First-principles data

trigonal Ba3Al2UO8 (space group P-3m1); r²SCAN+U; effective mass of electrons 38.00 m_0
MgCd3S4 (space group P-43m); r²SCAN+rVV10; effective mass of electrons 0.21 m_0
monoclinic Ba2SrRe2N6 (space group C2/m); r2SCAN meta-GGA; effective mass of electrons 1.30 m_0
monoclinic Ti5S8 (space group C2/m); HSE06 hybrid DFT; effective mass of electrons 0.98 m_0
monoclinic K3FeIn2O6 (space group C2/m); r²SCAN+U; effective mass of electrons 1.80 m_0
monoclinic CdTa(BF4)F6 (space group P21/c); r2SCAN meta-GGA; effective mass of electrons 34.00 m_0
Rb2Cu2TiS4 (space group P42/mcm); r2SCAN meta-GGA; effective mass of electrons 1.20 m_0
orthorhombic CsCoRhF6 (space group Imma); r²SCAN+U; effective mass of electrons 2.90 m_0
tetragonal K2CeNb5O15 (space group P4/mbm); r²SCAN+U; effective mass of electrons 1.10 m_0
C15H16O2 (space group P21); r²SCAN+rVV10; effective mass of electrons 4.10 m_0
tetragonal La2MoO6 (space group I-42m); r2SCAN meta-GGA; effective mass of electrons 4.70 m_0
(NH4)2HPO3·H2O (space group P21/c); r²SCAN+rVV10; effective mass of electrons 1.10 m_0